Calculated properties

Task: estimate the HSE result for MgZn2STeSe (space group C2) (remark: doubtful: it includes the strain energy of another functional's geometry).
Answer: E_mix (ref. MgZn₂SSe₂ and MgZn₂STe₂, both Imm2) 7.87 meV/atom